| formula | symmetry | system | method | nearest-neighbor Nb-O distance (charge state 0) [Å] | off-centre displacement of the Nb atom at charge 0 [Å] |
|---|---|---|---|---|---|
| rutile titania | No. 136 | Nb at the Ti position | r2SCAN | 1.92 | 0.06 |